Crystal & Symmetry & Theory & Result \\
\hline
LaMg2TaN4 & No. 31 & DFT (r2SCAN) & electrons per atom (filled shells, N 2p) 4.4; band centre from the valence band top (filled shells, N 2p) -1.80 eV \\
MgCo2Sn4 & R-3m & DFT (r2SCAN) & electrons per atom (filled shells, Co 3d) 8.1; band centre from the Fermi level (filled shells, Co 3d) -1.34 eV; electrons per atom (filled shells, Sn 5s) 1.5; band centre from the Fermi level (filled shells, Sn 5s) -7.52 eV; electrons per atom (filled shells, Sn 5p) 2.8; band centre from the Fermi level (filled shells, Sn 5p) -3.27 eV \\
SrSc5Al3 & P63/mcm & DFT (r2SCAN) & electrons per atom (filled shells, Sc 3d) 1.8; band centre from the Fermi level (filled shells, Sc 3d) -1.19 eV; electrons per atom (filled shells, Al 3p) 2.9; band centre from the Fermi level (filled shells, Al 3p) -1.64 eV \\
Zn2GeAs3 & Cc & DFT (r2SCAN) & electrons per atom (filled shells, Zn 3d) 10; band centre from the Fermi level (filled shells, Zn 3d) -6.75 eV; electrons per atom (filled shells, Ge 4s) 1.3; band centre from the Fermi level (filled shells, Ge 4s) -9.17 eV; electrons per atom (filled shells, Ge 4p) 2.4; electrons per atom (filled shells, As 4s) 1.7 \\
C16H13NO3S & P-1 & r2SCAN+rVV10 & electrons per atom (filled shells, C 2p) 2.8; band centre from the valence band top (filled shells, C 2p) -4.57 eV; electrons per atom (filled shells, H 1s) 0.7; band centre from the valence band top (filled shells, H 1s) -5.40 eV; electrons per atom (filled shells, O 2p) 4.7; band centre from the valence band top (filled shells, O 2p) -3.96 eV \\
CrMnCo4 & No. 12 & DFT (r2SCAN) & electrons per atom (filled shells, Cr 3d) 5.0; band centre from the Fermi level (filled shells, Cr 3d) -2.76 eV; electrons per atom (filled shells, Mn 3d) 5.8; band centre from the Fermi level (filled shells, Mn 3d) -2.68 eV; electrons per atom (filled shells, Co 3d) 7.8; band centre from the Fermi level (filled shells, Co 3d) -2.72 eV \\
C6H14ClEuN10O7 & No. 2 & r2SCAN+rVV10 & electrons per atom (filled shells, Eu 5d) 1.1; band centre from the valence band top (filled shells, Eu 5d) -4.22 eV; electrons per atom (filled shells, Eu 4f) 6.2; band centre from the valence band top (filled shells, Eu 4f) -1.26 eV; electrons per atom (filled shells, C 2p) 2.2; band centre from the valence band top (filled shells, C 2p) -6.09 eV \\
C12H20ClN5 & No. 2 & r2SCAN+rVV10 & electrons per atom (filled shells, C 2p) 2.8; band centre from the valence band top (filled shells, C 2p) -4.97 eV; electrons per atom (filled shells, H 1s) 0.7; band centre from the valence band top (filled shells, H 1s) -5.00 eV; electrons per atom (filled shells, N 2p) 3.6; band centre from the valence band top (filled shells, N 2p) -3.91 eV \\
C5H13ClN2O2 & P21 & r2SCAN+rVV10 & electrons per atom (filled shells, C 2p) 2.7; band centre from the valence band top (filled shells, C 2p) -4.52 eV; electrons per atom (filled shells, H 1s) 0.6; band centre from the valence band top (filled shells, H 1s) -5.38 eV; electrons per atom (filled shells, O 2p) 4.7; band centre from the valence band top (filled shells, O 2p) -2.37 eV \\
MgAgGa3 & No. 11 & DFT (r2SCAN) & electrons per atom (filled shells, Ag 4d) 9.8; band centre from the Fermi level (filled shells, Ag 4d) -5.59 eV; electrons per atom (filled shells, Ga 4s) 1.2; band centre from the Fermi level (filled shells, Ga 4s) -6.20 eV; electrons per atom (filled shells, Ga 4p) 2.3; band centre from the Fermi level (filled shells, Ga 4p) -3.77 eV \\
Ni6AlGe & No. 123 & DFT (r2SCAN) & electrons per atom (filled shells, Ni 3d) 8.9; band centre from the Fermi level (filled shells, Ni 3d) -1.91 eV; electrons per atom (filled shells, Al 3p) 2.5; band centre from the Fermi level (filled shells, Al 3p) -4.14 eV; electrons per atom (filled shells, Ge 4s) 1.5; band centre from the Fermi level (filled shells, Ge 4s) -10.05 eV \\
Sc2TiCo5Si2 & No. 127 & DFT (r2SCAN) & electrons per atom (filled shells, Sc 3d) 1.9; band centre from the Fermi level (filled shells, Sc 3d) -2.17 eV; electrons per atom (filled shells, Ti 3d) 2.9; band centre from the Fermi level (filled shells, Ti 3d) -1.97 eV; electrons per atom (filled shells, Co 3d) 7.9; band centre from the Fermi level (filled shells, Co 3d) -2.09 eV \\